Crystal; Symmetry; Functional; 5p orbital population per Sn atom (occupied states); Barycentre of the filled part of the Sn 5p band referenced to the Fermi energy [eV]
CoPd2Sn4; R-3m; r2SCAN meta-GGA; 2.5; -3.38